Computed values

With G₀W₀@r²SCAN, with spin-orbit coupling where it matters, at 300 K, we obtain for Ag3HgVO4 in #1 (start: r²SCAN, carriers: holes) a hole DOS effective mass (G0W0) of 1.02 m_0.
Calculations on SiC in #36 (start: r²SCAN, carriers: holes) with G₀W₀@r²SCAN, with spin-orbit coupling where it matters, at 300 K yield a hole DOS effective mass (G0W0) of 1.64 m_0.
Calculations on W7Te12S14 in #143 (start: r²SCAN, carriers: holes) with G₀W₀@r²SCAN, with spin-orbit coupling where it matters, at 300 K yield a hole DOS effective mass (G0W0) of 4.02 m_0.
With G₀W₀@r²SCAN, with spin-orbit coupling where it matters, at 300 K, we obtain for ZnGeTe2 in #156 a hole DOS effective mass (G0W0) of 1.40 m_0.
With G₀W₀@r²SCAN, with spin-orbit coupling where it matters, at 300 K, we obtain for Ir4Sb9As3 in R3 (start: r²SCAN, carriers: holes) a hole DOS effective mass (G0W0) of 0.10 m_0.
With G₀W₀@r²SCAN, with spin-orbit coupling where it matters, at 300 K, we obtain for BaIn2P2 in #194 (start: r²SCAN, carriers: holes) a hole DOS effective mass (G0W0) of 0.23 m_0.
Calculations on ZnSiO3 ilmenite with G₀W₀@r²SCAN, with spin-orbit coupling where it matters, at 300 K yield a hole DOS effective mass (G0W0) of 7.13 m_0.
Calculations on Ga4Al2Sb5As in #156 (start: r²SCAN, carriers: holes) with G₀W₀@r²SCAN, with spin-orbit coupling where it matters, at 300 K yield a hole DOS effective mass (G0W0) of 0.29 m_0.
With G₀W₀@r²SCAN, with spin-orbit coupling where it matters, at 300 K, we obtain for Ga2GeTe in #26 (start: r²SCAN, carriers: holes) a hole DOS effective mass (G0W0) of 0.33 m_0.
With G₀W₀@r²SCAN, with spin-orbit coupling where it matters, at 300 K, we obtain for ScSiSe3 in #162 (start: r²SCAN, carriers: holes) a hole DOS effective mass (G0W0) of 4.27 m_0.
With G₀W₀@r²SCAN, with spin-orbit coupling where it matters, at 300 K, we obtain for Lu2Zr4O11 in Cm (start: r²SCAN, carriers: holes) a hole DOS effective mass (G0W0) of 3.05 m_0.
Calculations on CdSiAs2 in #112 (start: r²SCAN, carriers: holes) with G₀W₀@r²SCAN, with spin-orbit coupling where it matters, at 300 K yield a hole DOS effective mass (G0W0) of 0.30 m_0.
With G₀W₀@r²SCAN, with spin-orbit coupling where it matters, at 300 K, we obtain for ScSbSe3 in #160 a hole DOS effective mass (G0W0) of 0.73 m_0.
Calculations on Ba2HfTiO6 in #225 with G₀W₀@r²SCAN, with spin-orbit coupling where it matters, at 300 K yield a hole DOS effective mass (G0W0) of 5.50 m_0.
Calculations on BiMgCdAlTe2 in #156 (start: r²SCAN, carriers: holes) with G₀W₀@r²SCAN, with spin-orbit coupling where it matters, at 300 K yield a hole DOS effective mass (G0W0) of 0.32 m_0.
With G₀W₀@r²SCAN, with spin-orbit coupling where it matters, at 300 K, we obtain for β-cristobalite-type GeO2 in #122 a hole DOS effective mass (G0W0) of 13.69 m_0.
With G₀W₀@r²SCAN, with spin-orbit coupling where it matters, at 300 K, we obtain for wurtzite BP in #186 a hole DOS effective mass (G0W0) of 0.51 m_0.
Calculations on Ca2GeS4 in #62 with G₀W₀@r²SCAN, with spin-orbit coupling where it matters, at 300 K yield a hole DOS effective mass (G0W0) of 1.99 m_0.
Calculations on weberite-type Ca2Sb2O7 (start: r²SCAN, carriers: holes) with G₀W₀@r²SCAN, with spin-orbit coupling where it matters, at 300 K yield a hole DOS effective mass (G0W0) of 4.16 m_0.
With G₀W₀@r²SCAN, with spin-orbit coupling where it matters, at 300 K, we obtain for SnO2 in #60 a hole DOS effective mass (G0W0) of 5.23 m_0.
Calculations on Cd2Sc3SbS8 in #166 (start: r²SCAN, carriers: holes) with G₀W₀@r²SCAN, with spin-orbit coupling where it matters, at 300 K yield a hole DOS effective mass (G0W0) of 2.90 m_0.
With G₀W₀@r²SCAN, with spin-orbit coupling where it matters, at 300 K, we obtain for ZnAlBiTe in #160 (start: r²SCAN, carriers: holes) a hole DOS effective mass (G0W0) of 0.20 m_0.
Calculations on Th3GeO8 in #125 (start: r²SCAN, carriers: holes) with G₀W₀@r²SCAN, with spin-orbit coupling where it matters, at 300 K yield a hole DOS effective mass (G0W0) of 6.64 m_0.
With G₀W₀@r²SCAN, with spin-orbit coupling where it matters, at 300 K, we obtain for PbNb2O6 in #163 (start: r²SCAN, carriers: holes) a hole DOS effective mass (G0W0) of 0.85 m_0.
Calculations on ZrSe3 in #11 with G₀W₀@r²SCAN, with spin-orbit coupling where it matters, at 300 K yield a hole DOS effective mass (G0W0) of 0.95 m_0.
Calculations on Mg2InSbTe2 in #186 with G₀W₀@r²SCAN, with spin-orbit coupling where it matters, at 300 K yield a hole DOS effective mass (G0W0) of 0.53 m_0.
Calculations on PaCoGe in #216 (start: HSE06, carriers: holes) with G₀W₀@HSE06, with spin-orbit coupling where it matters, at 300 K yield a hole DOS effective mass (G0W0) of 1.82 m_0.
With G₀W₀@r²SCAN, with spin-orbit coupling where it matters, at 300 K, we obtain for ScInO3 in #148 a hole DOS effective mass (G0W0) of 10.25 m_0.
With G₀W₀@r²SCAN, with spin-orbit coupling where it matters, at 300 K, we obtain for Sr3PbSeS3 in #129 a hole DOS effective mass (G0W0) of 0.85 m_0.
Calculations on ThHfO4 in #14 (start: r²SCAN, carriers: holes) with G₀W₀@r²SCAN, with spin-orbit coupling where it matters, at 300 K yield a hole DOS effective mass (G0W0) of 7.55 m_0.
With G₀W₀@r²SCAN, with spin-orbit coupling where it matters, at 300 K, we obtain for rhombohedral BaTiO3 a hole DOS effective mass (G0W0) of 4.91 m_0.